Calculations on Na2InAlSeS3 (P1) with r²SCAN yield a lowest optical phonon at the zone centre (negative if imaginary) of 74.18 cm⁻¹, a mean electronic relative permittivity of 4.164 and a long-wavelength refractive index (mean over directions) of 2.041.